crystal, case, theory, remark, result
reaction Ru(C2H5)Cp(CO)2* → RuCp(CO)2* + C2H5* on Ru(0001) precovered with 3.1 C2H5 per nm², periodic surface cell of 1.59 square nanometres, RPBE//rev-vdW-DF2, "the barrier may be too high, as the path starts above the reactants' lowest state", energy of the activated complex relative to the reactant in the gas phase 1.10 eV; difference in gas-referenced transition-state energy between the covered and clean surfaces (covered − clean) 0.79 eV
O2(ads) → 2 O(ads) on Rh(111) with 6.0 preadsorbed O atoms per nm², periodic surface cell of 1.01 square nanometres, RPBE//rev-vdW-DF2, any barrier to entering the layer is left out, energy of the activated complex relative to the reactant in the gas phase -0.02 eV
reaction MoCp(CO)2(NO)* → Mo(CO)2(NO)* + (Cp)* on Mo(110) precovered with 11.4 H per nm², periodic surface cell of 1.75 square nanometres, RPBE//rev-vdW-DF2, DFT didn't follow the whole path, energy of the activated complex relative to the reactant in the gas phase 1.88 eV
the reaction MoO2Cl2* → MoO2Cl* + Cl* on Si-terminated tetragonal MoSi2(112) precovered with 12.1 O per nm², 1.24 nm² cell, RPBE//rev-vdW-DF2, "the layer has a lower arrangement that the search missed; the saddle has no imaginary mode on a rigid slab; the surface itself rearranges; the layer rearranges into a higher form than its reference, and a lower one may exist; may include a further rebuilding of the surface; DFT didn't follow the whole path", energy of the activated complex relative to the reactant in the gas phase 2.74 eV
the reaction C2H2* → 2 CH* on Ir(111) precovered with 16.5 Si per nm², 1.03 nm² cell, r2SCAN+rVV10//rev-vdW-DF2, the same calculation in rev-vdW-DF2 missed its lab check on clean surfaces' barriers; the layer has a lower arrangement that the search missed; the surface itself rearranges; the layer is metastable, energy of the activated complex relative to the reactant in the gas phase -1.81 eV
reaction Ta((CH3)3CN)(N(CH3)2)3* → Ta((CH3)3CN)(CH3NCH2)(N(CH3)2)2* + H* on Al-terminated Al3Ta(110), -, RPBE//rev-vdW-DF2, "the barrier may be too low, as DFT didn't follow the whole path", energy of the activated complex relative to the reactant in the gas phase 1.63 eV
splitting of Al(CH2CHCH2)(C2H5)2* into Al(CH2CHCH2)(C2H5)* + C2H5* on the mixed aluminum/cobalt-terminated CoAl(110) surface, -, r2SCAN+rVV10//rev-vdW-DF2, "the same calculation in rev-vdW-DF2 missed its lab check; close to its periodic image, so may depend on the cell's size; the barrier may be far too high, as the path may not begin at the reactant's lowest pose; the path may not begin at the reactant's pose; the slab's lower magnetic state isn't used", energy of the activated complex relative to the reactant in the gas phase -2.95 eV
reaction AlH3(N(CH3)3)* → AlH3* + N(CH3)3* on Al-terminated θ-CuAl2(001) precovered with 2.2 acac per nm², "1.83 nm² cell, acac: acetylacetonate", optB88-vdW//rev-vdW-DF2, "the same calculation in rev-vdW-DF2 missed its lab check on clean surfaces' barriers; the layer has a lower arrangement that the search missed; the surface itself rearranges; the layer rearranges into a higher form than its reference, and a lower one may exist; only an estimate, as no saddle converged", energy of the activated complex relative to the reactant in the gas phase -0.48 eV
the reaction SiH4* → SiH3* + H* on Si-terminated C54-TiSi2(111) precovered with 8.8 Br per nm², 1.36 nm² cell, r2SCAN+rVV10//rev-vdW-DF2, "the same calculation in rev-vdW-DF2 missed its lab check on clean surfaces' barriers; the layer has a lower arrangement that the search missed; the barrier may be too high, as the path starts above the reactants' lowest state; the surface itself rearranges; counts from the reactant's rearranged layer; the top may be too high, as its layer is in a higher form than the reactant's; the search may have missed a lower arrangement of the layer; may include a further rebuilding of the surface; the layer is metastable", energy of the activated complex relative to the reactant in the gas phase 0.92 eV